{"compound": "one H2 molecule on free-standing single-layer graphene with one O-substituted nanopore (six C atoms of one ring removed, 6 edge C → O)", "method": "transition-state theory on rev-vdW-DF2 on r²SCAN+rVV10 geometries", "remark": "not checked against measurements; rough, by a factor of ten or more; no tunnelling", "log10 of the through-sheet barrier-crossing rate (s⁻¹ per pore, from the gas phase at 1 bar, 25 °C)": 6.4, "log10 of the through-sheet barrier-crossing rate (s⁻¹ per pore, from the gas phase at 1 bar, 400 °C)": 7.4}